Formula	Space group	System	Theory	Result
Ir5B4	P63/mmc	(0001) biaxial strain, ε = +3%	r2SCAN	calculated energy band gap 0.00 eV
In2AlP2As	P3m1	-	PBE	cell parameter a 4.161 Å; unit-cell edge length c 10.18 Å; calculated density 4.282 g/cm3; mean NN distance 2.493 Å; minimum distance from P to its nearest neighbors 2.374 Å; longest P–neighbour distance in the first coordination sphere 2.571 Å
ordered Sc0.5In0.5N	R-3m	-	r2SCAN+rVV10	atomic volume 12.0 A^3/atom
MgSi2O4	Imma	-	LDA	formation enthalpy -2.63 eV per atom